DFT results

- perovskite phase of KTaO₃, (001) film at +1% biaxial strain, space group Amm2, pseudocubic axes a ≤ b, single domain at 0 K and fixed strain: PBEsol (remark: the same calculation in r2SCAN+rVV10 missed its lab check; the cell is polar, so this may be a frozen ferroelectric's response; the soft mode is very sensitive to the pseudopotentials) lowest principal static dielectric constant 82.4, middle principal value of the diagonalised static permittivity tensor 93.5, static dielectric constant κ along the highest-permittivity principal axis 115